Relaxed structures from a DFT study of an O vacancy near the interface of amorphous ZrO2 on amorphous Al2O3

They can include metastable forms and reference structures, such as a clean host or a free molecule. Learned potentials proposed many of the starting structures, and made any amorphous part.

A periodic cell (Al104O315Zr80, charge +1, net moment 1 μB), relaxed in HSE06:
499
Lattice="11 11 0 -11 11 0 0 0 23.5601" pbc="T T T"
Al 3.264 7.162 0.104
O 0.697 15.525 0.126
O 0.7 4.526 0.166
Zr 0.006 6.575 0.159
Zr 0.002 17.555 0.206
Zr 1.104 20.496 0.336
Zr 1.063 9.485 0.399
Zr -6.39 13.232 0.447
Zr 4.602 13.275 0.445
O -1.408 3.099 0.528
O -3.889 7.23 0.514
O 6.997 7.225 0.535
O -8.707 11.172 0.519
O -1.408 14.082 0.525
O 3.847 16.362 0.491
O 3.73 5.44 0.56
O 2.258 11.161 0.591
Zr -2.894 12.781 0.799
Zr 8.087 12.826 0.79
O -0.933 8.282 1.034
Zr -2.974 8.902 1
Zr 7.941 8.899 1.016
Zr -6.546 9.999 1.049
Zr 4.411 10.02 1.05
O -1.107 19.196 1.019
O 1.615 7.58 1.279
O -6.668 7.716 1.445
O 4.333 7.789 1.449
O -2.459 10.933 1.418
O 8.504 10.961 1.369
O 1.359 18.645 1.461
O -3.586 4.962 1.603
O -3.599 15.97 1.608
O 0.863 1.974 1.661
O -4.718 9.763 1.726
O 6.239 9.826 1.735
O 0.817 12.941 1.672
Zr 5.342 5.798 1.899
Zr -5.646 5.731 1.958
O -6.67 12.018 1.994
O 4.313 12.077 2.002
O -6.03 14.636 2.015
O -0.796 5.861 2.102
O 4.976 14.662 2.068
O -0.823 16.768 2.094
Zr 0.004 3.832 2.178
Zr -0.043 14.8 2.173
O 0.587 20.962 2.265
O 0.679 9.838 2.379
O -7.823 9.809 2.62
O -4.054 12.598 2.599
O 6.927 12.652 2.561
O 3.251 9.87 2.699
Zr -8.984 11.595 2.751
Zr 2.033 11.598 2.775
Zr -0.373 19.167 2.947
O 1.601 15.313 3.045
O 1.587 4.333 3.123
Zr -0.378 8.066 3.062
O -2.524 8.918 3.085
O 8.473 8.996 3.076
Zr 2.962 7.913 3.249
Zr 2.96 18.878 3.239
Zr -2.71 5.333 3.404
O 3.925 6.119 3.377
O -4.355 6.667 3.41
O 6.665 6.712 3.357
Zr -3.566 10.75 3.383
Zr 7.402 10.81 3.35
Zr -2.707 16.357 3.389
O 3.906 17.092 3.391
O -1.512 3.599 3.577
Zr -5.829 13.366 3.606
Zr 5.165 13.354 3.631
O -1.512 14.601 3.618
O 1.23 7.094 3.914
O 1.214 18.06 3.97
O -7.711 12.551 4.109
O 3.252 12.62 4.114
O -4.053 14.939 4.212
O -1.989 11.696 4.26
O 8.997 11.697 4.254
O 6.971 14.952 4.252
O -1.559 17.998 4.321
O -1.622 6.944 4.396
O -4.907 9.61 4.479
O 6.129 9.638 4.46
O -10.044 11.749 4.458
O 0.969 11.713 4.493
Zr 2.691 4.968 4.64
Zr 2.677 15.867 4.581
O -6.581 14.884 4.719
Zr 7.508 7.984 4.842
O 4.427 14.884 4.765
O -0.017 20.048 4.829
Zr -3.537 7.945 4.897
O -0.102 8.956 4.968
Zr -2.681 13.507 5.047
Zr 8.351 13.505 5.041
O -7.52 8.424 5.076
O 3.492 8.394 5.104
O -4.563 12.533 5.225
O 6.456 12.511 5.155
Zr -0.608 10.816 5.548
Zr 10.38 10.828 5.548
O 1.721 14.365 5.628
O 1.827 3.38 5.668
O 8.585 9.537 5.733
O -2.485 9.584 5.697
O -3.442 17.013 5.668
O -3.486 6.005 5.79
Zr 0.173 18.184 5.797
Zr -8.674 12.386 5.952
Zr 2.335 12.396 5.987
Zr -5.141 15.755 5.975
Zr -0.081 7.131 6.065
Zr 4.815 9.439 6.125
Zr 5.859 15.735 6.065
O 1.609 5.911 6.161
Zr -6.22 9.451 6.162
O 1.748 16.869 6.15
O -0.96 1.932 6.296
O -0.777 5.16 6.314
O -6.865 11.408 6.337
O 4.174 11.405 6.254
O -0.983 12.938 6.308
O 4.157 5.884 6.428
O -0.73 16.461 6.465
O 6.491 8.295 6.591
O 4.266 16.937 6.573
O -3.239 3.462 6.723
O -4.503 8.342 6.664
O -3.207 14.58 6.678
O -9.704 10.841 6.755
O 1.303 10.868 6.802
Zr 0.756 4.096 7.231
O 4.89 14.226 7.239
O -6.064 14.277 7.21
Zr 0.747 15.16 7.231
O 1.128 8.069 7.448
Zr 5.782 12.36 7.43
O 1.081 19.051 7.402
Zr -5.248 12.414 7.466
Zr -2.523 16.393 7.525
Zr -2.47 5.24 7.56
Zr 7.875 9.533 7.636
Zr -3.176 9.719 7.592
O 9.959 10.447 7.604
O -1.067 10.456 7.595
O 7.798 11.752 7.617
Zr 2.899 6.874 7.669
O -1.554 7.276 7.688
O -3.198 11.832 7.68
Zr 2.931 17.862 7.752
O 1.64 2.301 7.928
O 3.804 8.692 7.932
O 5.856 10.3 7.918
O -5.165 10.359 7.938
O 1.629 13.374 7.906
O -2.057 18.559 7.902
O -7.237 8.736 7.978
O -4.569 16.339 7.952
O -4.534 5.206 8.058
Zr -1.477 1.578 8.261
Zr -1.414 12.631 8.274
O -0.96 3.712 8.45
O -0.992 14.752 8.395
Zr 0.772 20.866 8.433
O 1.616 5.397 8.536
Zr 0.769 9.846 8.452
O 1.577 16.42 8.576
O 3.998 11.921 8.807
O -6.923 12.02 8.973
Zr -5.83 15.218 9.033
Zr 5.103 15.17 9.077
O -4.763 13.427 9.231
O 6.17 13.357 9.233
O 4.151 6.033 9.441
O 0.009 0.74 9.532
O -2.602 9.253 9.485
Zr 4.367 9.979 9.502
O 0.076 11.72 9.463
O 4.123 17.037 9.466
O -2.372 5.577 9.58
O 8.47 9.494 9.644
Zr -6.645 10.046 9.564
O -2.381 16.614 9.577
Zr 2.388 12.746 9.719
O 3.308 3.609 9.806
O 2.246 10.34 9.804
O -8.776 10.446 9.783
Zr -8.733 12.76 9.802
Zr -1.499 7.428 9.915
O 3.159 14.656 9.857
Zr -1.562 18.554 9.944
O 0.1 19.714 10.035
O -2.077 2.169 10.127
O 0.081 8.73 10.087
O -5.21 8.515 10.213
O 5.865 8.454 10.162
O -1.858 13.201 10.246
O 2.331 7.369 10.272
O 2.293 18.372 10.3
Zr 2.215 5.301 10.475
Zr -1.378 4.053 10.625
Zr -1.388 15.173 10.553
Zr 2.066 16.324 10.556
O 0.884 3.721 10.659
O 5.839 10.914 10.659
O -5.08 10.972 10.704
O 0.66 14.722 10.77
O -0.365 6.049 11.099
Zr 4.568 7.225 11.085
Zr -6.513 7.259 11.091
Zr -5.428 12.896 11.097
O -5.298 15.036 11.078
O 5.655 14.995 11.083
O -0.353 17.099 11.092
Zr -3.658 9.623 11.205
Zr 5.822 12.843 11.153
Zr 7.287 9.641 11.251
O 3.746 9.05 11.424
O -7.346 9.109 11.435
Zr -0.651 11.803 11.415
O 3.888 12.608 11.404
Zr -0.823 0.844 11.458
Zr 1.644 8.929 11.541
O -7.322 12.558 11.488
O -2.53 7.84 11.588
O 1.464 12.449 11.601
O -2.549 18.871 11.639
Zr 1.557 19.934 11.572
O 1.269 1.421 11.771
O -2.572 11.252 12.039
O 8.164 11.416 11.982
O -0.821 2.73 12.234
O -2.731 4.473 12.172
O 3.319 5.881 12.193
O -4.823 6.536 12.214
O 6.253 6.503 12.226
O -2.618 15.346 12.188
O 3.253 16.905 12.204
Al -4.458 4.804 12.312
Al -4.355 15.775 12.303
O -0.062 21.1 12.3
Al 0.883 3.169 12.375
O 0.015 10.162 12.368
Al 0.928 14.072 12.431
Al 2.87 12.203 12.828
Al -0.203 6.274 12.861
O 1.201 7.407 12.933
Al -8.293 12.2 12.943
O -4.52 12.971 12.904
O -0.54 13.189 12.884
Al -0.224 17.247 12.874
O 6.529 13.189 13.027
O 1.132 18.434 13.005
Al -3.43 7.335 13.095
O -4.024 9.082 13.145
O 0.668 4.768 13.245
O 6.98 9.086 13.22
O 0.717 15.744 13.184
Al -3.418 18.331 13.16
O 2.229 10.484 13.31
O -8.907 10.447 13.435
O 2.207 2.886 13.556
Al -2.859 12.136 13.62
Al 8.148 12.383 13.573
O 2.288 13.839 13.559
O -1.872 6.338 13.707
O -1.877 17.273 13.7
Al 2.758 6.59 13.752
O 4.362 11.595 13.762
Al 2.736 17.576 13.799
O -6.799 11.644 13.868
O 9.844 11.771 13.866
O -4.361 4.642 14.092
O -7.472 8.172 14.131
O 3.609 8.16 14.097
Al 0.415 10.551 14.13
O -4.319 15.539 14.057
Al 0.305 21.667 14.071
Al -2.568 4.586 14.163
Al -2.527 15.452 14.208
Al 3.623 10.006 14.39
Al -5.38 12.496 14.39
Al 5.652 12.535 14.421
O -2.286 2.864 14.491
Al -7.427 10 14.457
O -2.396 13.677 14.475
O -1.425 11.237 14.55
O 4.444 5.82 14.694
O 4.38 16.846 14.653
Al 1.547 4.074 14.847
Al -4.165 9.58 14.844
O -4.062 11.371 14.771
O 7.052 11.476 14.767
Al 1.498 15.084 14.83
O 6.778 7.283 14.933
O -4.232 7.379 14.913
Al 6.855 9.704 14.869
Al -0.762 13.073 15.034
O 0.864 1.19 15.107
Al -0.739 2.142 15.134
O 0.839 12.104 15.056
O 2.018 5.815 15.219
Al -6.132 7.521 15.183
Al 4.915 7.498 15.162
O 0.511 9.187 15.175
O 1.94 16.82 15.248
Al -5.533 15.568 15.328
Al 5.379 15.589 15.309
O -5.848 9.439 15.437
O -0.233 14.875 15.413
O -0.213 20.638 15.415
O 5.185 9.448 15.466
O -0.115 3.858 15.575
O -5.715 13.752 15.623
O 5.196 13.774 15.61
O -2.734 9.194 15.842
O 8.207 9.171 15.866
O 3.148 10.87 15.9
O -2.547 5.22 16.002
O -7.924 10.789 15.991
O -2.578 16.17 15.994
Al -2.824 7.346 16.1
Al -2.825 18.317 16.116
O 2.429 3.175 16.171
Al -8.8 12.332 16.231
Al 2.158 12.329 16.192
O 2.299 14.172 16.169
Al -1.847 10.737 16.352
O -1.061 18.079 16.421
O -1.076 7.113 16.451
O 9.634 12.222 16.511
Al -0.706 5.261 16.643
Al -0.07 8.53 16.598
Al 9.301 10.425 16.562
Al -0.778 16.18 16.623
O -1.222 12.494 16.666
Al 0.016 19.457 16.714
O -6.769 7.311 16.838
O 4.13 7.318 16.837
Al 2.499 6.187 16.92
O 5.802 15.897 17.049
Al 2.256 17.257 16.99
O -5.151 15.925 17.076
Al -6.72 10.301 17.247
Al 4.309 10.305 17.166
Al -5.448 13.336 17.396
Al 5.492 13.364 17.377
O 1.581 18.914 17.375
Al -3.435 4.698 17.475
O 0.819 5.781 17.521
O -0.664 9.923 17.535
O 7.233 13.871 17.516
O 0.698 16.495 17.547
O -3.716 7.145 17.645
O -5.643 11.65 17.64
O 5.342 11.67 17.617
O -3.763 13.912 17.643
Al -3.378 15.719 17.554
O -3.009 11.164 17.735
Al 8.49 12.669 17.735
O -3.724 18.139 17.672
O 7.984 11 17.794
Al -2.408 12.827 17.83
O -0.674 20.712 17.836
O -8.489 12.522 17.936
O 2.481 12.517 17.904
Al 2.597 3.338 17.968
Al -5.459 7.596 17.972
Al 5.511 7.571 17.988
Al 2.482 14.361 17.957
O 3.243 5.091 18.069
O 3.137 16.137 18.068
O -1.265 4.464 18.165
O -5.531 9.305 18.178
O 5.438 9.287 18.157
O -1.456 15.423 18.161
O 2.875 10.025 18.317
O -8.093 10.077 18.442
O -6.554 14.109 18.612
O 4.371 14.142 18.573
Al 4.838 15.953 18.619
Al -4.233 10.391 18.75
Al -6.065 15.914 18.677
Al 6.735 10.322 18.811
Al 2.071 8.625 18.891
Al 2.064 19.661 18.914
O 1.194 3.592 19.069
O 1.113 14.518 19.138
O -3.368 5.126 19.201
Al 0.205 5.095 19.175
Al 0.136 16.032 19.231
O -1.893 2.086 19.294
O -5.761 6.557 19.322
Al -0.403 10.434 19.253
O -3.442 16.17 19.297
O 5.207 6.566 19.361
Al -3.018 7.02 19.387
Al 2.63 11.493 19.411
O -1.837 13.131 19.426
Al -0.359 21.415 19.437
Al -8.399 11.533 19.481
Al -3.064 18.035 19.464
O 7.531 8.914 19.637
O -3.372 8.967 19.552
O 0.517 8.964 19.643
O -1.316 6.882 19.674
O 0.814 11.61 19.702
O -10.223 11.706 19.723
O -1.348 17.967 19.707
Al -2.154 3.872 19.755
Al -2.236 14.91 19.844
O 0.633 20.028 19.89
O 1.093 6.276 20.193
O 2.945 7.978 20.233
O 1.063 17.258 20.21
O 2.99 18.936 20.204
O -4.349 11.477 20.258
O 6.628 11.457 20.265
Al 0.9 2.402 20.377
O 2.692 12.995 20.45
Al 0.931 13.274 20.384
O 5.285 15.433 20.429
O -1.583 10.804 20.505
O -8.336 13.048 20.471
O -5.715 15.437 20.487
Al -0.051 7.582 20.592
O 9.386 10.813 20.578
Al -7.094 14.231 20.639
Al 3.905 14.224 20.594
Al -0.05 18.585 20.642
O -0.683 4.164 20.739
O 3.7 10.643 20.701
Al -2.785 12.307 20.721
Al 8.207 12.302 20.684
O -7.323 10.681 20.783
O -0.778 15.302 20.771
Al 2.653 6.342 21.049
O -3.79 7.064 21.049
O 7.805 14.069 21.008
Al 2.64 17.329 21.035
Al -5.265 6.092 21.099
O -3.226 14.068 21.081
Al 5.667 6.104 21.193
O -3.831 18.038 21.159
Al -3.779 8.804 21.257
Al 7.161 8.78 21.347
O 2.927 4.559 21.375
Al -7.071 8.932 21.363
Al 3.906 8.918 21.413
Al -5.768 11.31 21.44
Al 5.202 11.325 21.438
O 2.918 15.549 21.357
O -5.375 9.412 21.624
O -6.003 13.241 21.641
O 5.009 13.252 21.598
O 5.587 9.423 21.723
Al 6.346 14.479 21.808
O -6.645 6.956 21.89
O 4.271 6.982 21.943
Al -4.68 14.477 21.871
O 0.429 2.41 22.126
O 0.397 13.412 22.093
O 0.05 8.097 22.284
Al -1.493 10.623 22.25
Al 9.44 10.659 22.333
O 0.08 19.063 22.353
O -4.552 5.106 22.492
O -2.65 9.311 22.535
O -2.555 12.008 22.478
O 8.392 12.057 22.471
Al -0.667 3.847 22.575
O 8.306 9.323 22.574
Al -0.69 14.871 22.565
O -4.645 16.091 22.591
O 1.913 6.374 22.696
O 2.004 17.403 22.764
O -1.598 5.499 22.933
O -1.634 16.511 22.972
O -7.851 8.903 23.068
O 3.07 8.955 23.068
O 0.016 10.953 23.052
Al 2.472 15.558 23.137
O -0.006 21.93 23.061
Al 2.466 4.573 23.15
O -5.925 11.341 23.226
O 4.992 11.393 23.22
Al 1.267 1.571 23.492
O 2.756 2.806 23.457
Al -3.263 5.681 23.536
Al 1.219 12.547 23.499
O -4.455 13.696 23.52
O 6.523 13.749 23.493
O 2.725 13.786 23.453
Al 3.52 18.09 23.518
Al -3.296 16.704 23.551

A periodic cell (Al104O315Zr80), relaxed in HSE06:
499
Lattice="11 11 0 -11 11 0 0 0 23.5601" pbc="T T T"
Al 3.28 7.131 0.08
Al 3.275 18.127 0.081
O 0.7 4.499 0.16
Zr 0.017 6.543 0.182
O 0.696 15.502 0.151
Zr 0.014 17.548 0.167
Zr 1.092 9.457 0.389
Zr -6.385 13.232 0.434
Zr 4.611 13.234 0.428
Zr 1.093 20.459 0.39
O -1.401 3.074 0.524
O -3.891 7.248 0.491
O 7.114 7.247 0.497
O -1.401 14.073 0.52
O 3.733 5.407 0.553
O -8.717 11.144 0.582
O 2.28 11.144 0.582
O 3.726 16.404 0.55
Zr -2.89 12.789 0.81
Zr 8.11 12.79 0.805
Zr 8.04 8.893 1.049
Zr -6.535 9.973 1.041
Zr 4.462 9.974 1.034
O -0.919 8.263 1.071
Zr -2.963 8.892 1.058
O -0.913 19.27 1.061
O 1.649 7.556 1.269
O 1.648 18.552 1.258
O -6.637 7.752 1.425
O 4.364 7.756 1.425
O -2.447 10.936 1.417
O 8.555 10.94 1.415
O -3.589 4.983 1.599
O -3.59 15.98 1.606
O 0.85 1.941 1.681
O -4.705 9.786 1.737
O 6.297 9.79 1.723
O 0.847 12.944 1.681
Zr -5.674 5.761 1.9
Zr 5.326 5.761 1.905
O -6.662 12.053 1.996
O 4.343 12.054 1.991
O -6.019 14.651 2.012
O 4.982 14.653 2.009
O -0.781 5.838 2.115
O -0.783 16.846 2.111
Zr -0.009 3.804 2.178
Zr -0.011 14.81 2.172
O 0.739 9.806 2.384
O 0.742 20.804 2.382
O -4.051 12.621 2.589
O 6.954 12.625 2.591
O -7.695 9.851 2.686
O 3.304 9.852 2.681
Zr -8.937 11.576 2.767
Zr 2.061 11.577 2.764
O 1.581 4.313 3.119
Zr -0.356 8.047 3.075
O -2.516 8.942 3.115
O 8.485 8.941 3.108
O 1.579 15.313 3.115
Zr -0.353 19.041 3.069
Zr 2.974 7.912 3.235
Zr 2.978 18.911 3.239
Zr -2.73 5.337 3.403
O 3.921 6.119 3.376
O -4.351 6.694 3.377
O 6.647 6.693 3.381
Zr -3.595 10.776 3.388
Zr 7.408 10.776 3.374
Zr -2.731 16.339 3.408
O 3.924 17.117 3.376
O -1.533 3.583 3.568
Zr -5.836 13.377 3.607
Zr 5.164 13.38 3.604
O -1.533 14.587 3.565
O 1.26 7.069 3.901
O 1.264 18.065 3.892
O -7.719 12.577 4.117
O 3.28 12.579 4.111
O -1.986 11.686 4.244
O -4.058 14.934 4.226
O 6.943 14.937 4.225
O 9.007 11.679 4.255
O -1.609 6.95 4.389
O -1.607 17.952 4.388
O -4.904 9.61 4.477
O 6.105 9.616 4.475
O -10.032 11.717 4.469
O 0.968 11.717 4.468
Zr 2.662 4.982 4.625
Zr 2.659 15.982 4.622
O -6.593 14.909 4.707
O 4.406 14.909 4.707
Zr -3.532 7.956 4.879
Zr 7.471 7.958 4.878
O -0.08 8.951 4.964
Zr -2.665 13.49 5.023
Zr 8.333 13.489 5.026
O -0.072 19.95 4.959
O -7.515 8.403 5.115
O 3.487 8.407 5.109
O -4.557 12.494 5.168
O 6.435 12.508 5.176
Zr -0.605 10.813 5.541
Zr 10.397 10.809 5.545
O 1.824 3.396 5.673
O -3.479 5.994 5.716
O -2.468 9.574 5.706
O 8.547 9.558 5.716
O 1.823 14.398 5.671
O -3.473 16.993 5.713
Zr -8.683 12.397 5.967
Zr 2.318 12.398 5.963
Zr -5.161 15.757 5.993
Zr 5.836 15.755 5.995
Zr -0.094 7.153 6.087
Zr 4.782 9.46 6.147
Zr -0.096 18.157 6.09
O 1.612 5.933 6.169
Zr -6.219 9.46 6.151
O 1.611 16.936 6.166
O -0.98 1.93 6.277
O -0.776 5.176 6.305
O -6.872 11.423 6.315
O 4.129 11.422 6.306
O -0.982 12.929 6.273
O -0.775 16.177 6.302
O 4.167 5.908 6.465
O 4.167 16.908 6.466
O 6.496 8.336 6.649
O -3.247 3.485 6.695
O -4.503 8.336 6.652
O -3.248 14.483 6.693
O -9.727 10.866 6.784
O 1.274 10.868 6.781
Zr 0.76 4.134 7.234
O -6.1 14.275 7.199
O 4.895 14.276 7.203
Zr 0.76 15.136 7.232
Zr -5.254 12.424 7.444
Zr 5.744 12.425 7.438
Zr -2.481 5.252 7.53
O 1.122 8.1 7.451
Zr -2.479 16.248 7.53
O 1.119 19.102 7.454
Zr -3.19 9.715 7.585
Zr 7.81 9.716 7.587
O -1.077 10.47 7.601
O 9.924 10.474 7.608
O -3.218 11.818 7.637
O 7.782 11.819 7.635
Zr 2.891 6.907 7.682
O -1.57 7.287 7.668
Zr 2.89 17.907 7.68
O -1.569 18.284 7.673
O 1.591 2.323 7.925
O -5.178 10.372 7.927
O 5.821 10.373 7.923
O 1.587 13.324 7.921
O -4.55 5.294 7.973
O -7.221 8.742 7.959
O 3.782 8.742 7.955
O -4.548 16.296 7.969
Zr -1.436 1.618 8.254
Zr -1.434 12.615 8.252
O -0.962 3.732 8.428
O -0.963 14.732 8.423
O 1.576 5.457 8.547
Zr 0.748 9.88 8.462
O 1.575 16.459 8.545
Zr 0.747 20.881 8.469
O -6.981 12.017 8.924
O 4.011 12.012 8.908
Zr -5.867 15.235 9.03
Zr 5.13 15.235 9.035
O -4.814 13.428 9.22
O 6.181 13.425 9.222
O 4.12 6.065 9.445
O 4.116 17.066 9.447
O 0.015 0.746 9.529
O -2.625 9.249 9.478
O 8.375 9.251 9.48
Zr -6.672 10.051 9.541
Zr 4.331 10.051 9.536
O 0.013 11.737 9.524
O -2.379 5.582 9.559
O -2.379 16.578 9.561
O 3.25 3.645 9.766
O -8.791 10.434 9.803
O 2.21 10.426 9.802
Zr -8.724 12.785 9.789
Zr 2.283 12.787 9.78
O 3.245 14.647 9.767
Zr -1.52 7.44 9.919
Zr -1.519 18.439 9.919
O 0.072 8.712 10.045
O 0.071 19.713 10.049
O -2.035 2.186 10.124
O -2.032 13.183 10.119
O -5.222 8.517 10.176
O 5.783 8.519 10.176
O 2.315 7.406 10.298
O 2.31 18.406 10.305
Zr 2.183 5.333 10.482
Zr 2.173 16.336 10.484
Zr -1.375 4.069 10.623
Zr -1.374 15.061 10.62
O 0.858 3.754 10.661
O -5.154 10.963 10.695
O 5.851 10.964 10.688
O 0.85 14.75 10.653
O -0.364 6.077 11.108
Zr -6.516 7.293 11.098
Zr 4.489 7.293 11.095
Zr -5.387 12.901 11.097
Zr 5.63 12.901 11.104
O -5.378 15.053 11.063
O 5.624 15.053 11.069
O -0.36 17.077 11.103
Zr -3.703 9.62 11.19
Zr 7.301 9.623 11.192
O 3.677 9.132 11.45
Zr -0.788 0.873 11.468
O -7.328 9.132 11.452
Zr -0.786 11.861 11.463
O -7.292 12.622 11.471
O 3.722 12.621 11.461
O -2.536 7.861 11.596
Zr 1.575 8.953 11.565
O -2.536 18.862 11.596
Zr 1.569 19.951 11.576
O 1.312 12.455 11.739
O 1.303 1.46 11.755
O -2.746 11.328 11.918
O 8.251 11.334 11.929
O -2.734 4.479 12.139
O -2.732 15.47 12.136
O 3.268 5.925 12.207
O -4.816 6.575 12.205
O 6.187 6.573 12.199
O 3.267 16.919 12.206
O -0.803 2.755 12.255
Al -4.453 4.845 12.278
O -0.022 10.119 12.293
O -0.802 13.736 12.254
Al -4.451 15.842 12.27
O -0.027 21.126 12.293
Al 0.9 3.199 12.381
Al 0.9 14.187 12.369
Al -0.21 6.292 12.875
Al -8.259 12.234 12.928
Al 2.748 12.23 12.914
O -4.522 13.096 12.915
O 6.488 13.107 12.927
Al -0.211 17.284 12.872
O 1.151 7.469 13.012
O 1.148 18.464 13.017
Al -3.432 7.358 13.12
Al -3.433 18.354 13.118
O 0.7 4.804 13.243
O -4.022 9.108 13.156
O 6.977 9.105 13.159
O 0.691 15.789 13.226
O -8.881 10.482 13.412
O 2.125 10.485 13.403
Al -2.879 12.333 13.5
Al 8.129 12.347 13.512
O 2.217 2.905 13.566
O 2.218 13.896 13.555
O -1.877 6.33 13.693
O -1.882 17.323 13.689
Al 2.752 6.597 13.809
O -6.755 11.656 13.839
O -1.169 11.746 13.847
O 4.258 11.65 13.825
O 9.841 11.77 13.845
Al 2.769 17.588 13.814
O -4.361 4.64 14.043
O -4.365 15.637 14.032
Al -2.575 4.574 14.138
O -7.436 8.192 14.14
O 3.559 8.197 14.134
Al -10.672 10.685 14.066
Al 0.331 10.674 14.067
Al -2.579 15.56 14.127
O -2.334 2.84 14.448
Al -7.413 10.022 14.437
Al 3.589 10.024 14.425
Al -5.365 12.535 14.396
Al 5.638 12.537 14.397
O -2.348 13.825 14.435
O 4.398 5.881 14.669
O -3.964 11.464 14.699
O 7.039 11.464 14.707
O 4.4 16.879 14.665
Al -4.136 9.692 14.832
Al 6.858 9.69 14.832
Al 1.534 4.094 14.868
O -4.206 7.339 14.906
O 6.776 7.334 14.907
Al 1.517 15.075 14.851
O 0.852 1.197 15.103
Al -0.77 2.133 15.102
O 0.847 12.194 15.087
Al -0.785 13.116 15.088
Al -6.078 7.549 15.188
Al 4.904 7.548 15.183
O 1.97 5.849 15.278
Al -5.579 15.629 15.296
Al 5.419 15.629 15.302
O 1.961 16.817 15.254
O -5.808 9.5 15.428
O 5.186 9.489 15.433
O -0.156 9.636 15.418
O -0.194 20.642 15.396
O -0.158 3.844 15.522
O -5.764 13.835 15.541
O 5.232 13.829 15.549
O -0.181 14.828 15.494
O -2.762 9.185 15.821
O 8.223 9.18 15.829
O 3.058 10.79 15.946
O -2.558 5.224 15.975
O -7.946 10.778 15.962
O -2.578 16.208 15.968
Al -2.782 7.325 16.09
Al -2.81 18.315 16.092
O 2.397 3.182 16.181
Al -8.809 12.327 16.234
Al 2.177 12.324 16.226
O 2.376 14.174 16.18
O -1.007 7.102 16.397
O -1.036 18.084 16.396
Al -1.657 10.405 16.542
Al 9.314 10.42 16.539
O -1.384 12.211 16.492
O 9.61 12.22 16.491
Al -0.745 5.219 16.625
Al -0.777 16.182 16.614
Al 0.125 8.446 16.725
Al 0.043 19.459 16.688
O -6.662 7.376 16.851
O 4.251 7.376 16.853
Al 2.302 6.297 17.022
Al 2.231 17.233 16.997
O -5.156 15.89 17.056
O 5.847 15.891 17.058
Al -6.657 10.305 17.179
Al 4.32 10.307 17.18
Al -5.508 13.419 17.311
Al 5.49 13.417 17.32
O 1.612 18.909 17.343
O -5.725 11.749 17.404
O 5.266 11.744 17.44
Al -3.366 4.667 17.499
O -3.763 13.844 17.521
O 7.237 13.856 17.521
Al -3.37 15.647 17.499
O 0.693 16.49 17.545
O 0.722 5.591 17.565
O -3.638 7.158 17.676
Al -2.511 12.641 17.745
Al 8.483 12.65 17.741
O -3.68 18.163 17.668
O -0.645 9.698 17.826
O -2.977 10.959 17.817
O 8.002 10.971 17.805
O -0.656 20.708 17.813
O -8.539 12.534 17.943
O 2.456 12.516 17.936
Al 2.529 3.375 17.972
Al -5.379 7.631 18.001
Al 5.575 7.623 17.999
Al 2.518 14.363 17.971
O -1.404 4.393 18.122
O 3.188 5.161 18.079
O -1.441 15.365 18.113
O 3.169 16.169 18.07
O 5.517 9.348 18.189
O -5.454 9.358 18.2
O 2.92 10.014 18.365
O -8.031 10.063 18.401
Al 4.896 4.964 18.639
O -6.6 14.154 18.585
O 4.384 14.163 18.574
Al 4.88 15.982 18.625
Al 2.076 8.566 18.811
Al -4.096 10.217 18.91
Al 6.873 10.226 18.891
Al 2.118 19.65 18.88
O 1.142 3.551 19.127
O 1.142 14.526 19.142
O -3.402 5.102 19.242
Al 0.124 5.057 19.226
Al 0.123 16.026 19.223
O -3.419 16.106 19.238
O -1.907 2.053 19.313
O -1.911 13.051 19.32
O -5.701 6.582 19.354
O 5.285 6.576 19.354
Al -0.325 10.357 19.437
Al 2.643 11.464 19.435
Al -3.023 17.949 19.448
Al -0.327 21.376 19.424
Al -3.003 6.938 19.462
Al -8.348 11.499 19.451
O -1.278 6.818 19.692
O -3.341 8.824 19.71
O 7.637 8.837 19.693
O -1.294 17.843 19.665
Al -2.206 3.827 19.773
O 0.654 8.955 19.846
O -10.172 11.636 19.75
O 0.831 11.615 19.757
Al -2.221 14.828 19.774
O 0.655 19.975 19.838
O 1.099 6.216 20.205
O 3.007 7.905 20.161
O 1.099 17.222 20.171
O 3.018 18.91 20.175
O -4.33 11.408 20.278
O 6.665 11.411 20.27
Al 0.963 2.319 20.391
Al 0.979 13.289 20.397
O 5.305 15.43 20.445
O -8.283 13.002 20.465
O 2.729 12.977 20.455
O -5.689 15.429 20.457
Al -0.01 7.532 20.628
O -1.575 10.785 20.579
O 9.421 10.786 20.569
Al -7.055 14.21 20.591
Al 3.942 14.205 20.579
Al -0.017 18.536 20.6
O -0.763 4.196 20.748
O 3.72 10.615 20.729
Al -2.773 12.273 20.714
Al 8.224 12.272 20.707
O -0.778 15.22 20.742
O -7.286 10.627 20.765
Al 2.672 6.303 21.019
O 7.794 14.031 21.041
Al 2.665 17.299 21.012
O -3.205 14.033 21.051
Al -5.312 6.071 21.174
Al 5.688 6.075 21.179
O -3.762 6.942 21.174
O -3.77 17.954 21.163
O 2.957 4.519 21.361
Al -3.781 8.677 21.413
Al 7.212 8.689 21.398
Al -7.067 8.87 21.388
Al 3.922 8.869 21.368
Al -5.759 11.272 21.446
Al 5.232 11.273 21.434
O 2.949 15.513 21.35
O -5.969 13.218 21.606
O 5.03 13.219 21.597
O -5.366 9.354 21.693
O 5.624 9.357 21.688
Al -4.656 14.456 21.85
Al 6.343 14.452 21.841
O -6.706 6.942 21.937
O 4.292 6.947 21.935
O 0.431 2.399 22.112
O 0.425 13.4 22.105
O 0.041 8.047 22.33
Al -1.514 10.628 22.328
Al 9.489 10.627 22.318
O 0.032 19.037 22.307
O -2.575 12.011 22.491
O 8.429 12.013 22.485
Al -0.678 3.839 22.565
O -4.643 5.059 22.59
O -2.632 9.29 22.602
O 8.362 9.295 22.592
Al -0.684 14.841 22.558
O -4.64 16.065 22.594
O 1.929 6.339 22.678
O 1.926 17.338 22.667
O -1.607 5.484 22.958
O 3.09 8.924 23.047
O -1.612 16.483 22.958
Al 2.468 4.542 23.128
O -7.906 8.922 23.053
O 0.017 10.939 23.092
Al 2.464 15.539 23.121
O 0.019 21.932 23.084
O -5.941 11.341 23.226
O 5.04 11.343 23.213
O 2.74 13.77 23.45
Al 1.247 1.536 23.509
O 2.746 2.772 23.456
Al -3.28 5.69 23.522
Al 1.237 12.534 23.509
O -4.45 13.693 23.512
O 6.547 13.686 23.504
Al -3.279 16.687 23.533
